Calculated properties

Q: What does DFT (PBE) give for LaLuO$_{3}$ (P3m1, no. 156) (biaxially strained by -2.4% in the (0001) plane) (remark: doubtful)?
A: The shortest distance from Lu to its first shell of neighbours is 2.155 Å and the longest distance from Lu to its first shell of neighbours is 2.184 Å.